Computed values

transition-state theory on r2SCAN+rVV10 (no better than guessing on published processes) predicts that the initial uptake of MoO2Cl2 with no inhibitor on Ge(100)-(2×1), with one H on each dimer atom versus amorphous HfO2 with 6.7 OH per nm² (precursor at 10 Pa) (remark: this method missed its lab check on sticking probabilities; first steps on ideal surfaces, not a film's selectivity; one patch of a glass that a learned potential made; the limits are for a further step that takes 1 s or no time; this approach missed its lab check on selectivity) has a lower limit of log₁₀[r_uptake(H-terminated Ge)/r_uptake(HfO₂)] at 250 °C of -10.4, a lower limit of log₁₀[r_uptake(H-terminated Ge)/r_uptake(HfO₂)] at 400 °C of -8.8, a lower limit of log₁₀[r_uptake(H-terminated Ge)/r_uptake(HfO₂)] at 550 °C of -7.8, an upper-bound log10 relative uptake rate on H-passivated Ge with respect to HfO₂ at 250 °C of -8.3, an upper-bound log10 relative uptake rate on H-passivated Ge with respect to HfO₂ at 400 °C of -7.4 and an upper-bound log10 relative uptake rate on H-passivated Ge with respect to HfO₂ at 550 °C of -6.7.